DFT results

A sheet of InCl3 was studied in HSE06@PBE, where its calculated energy gap equals 5.32 eV.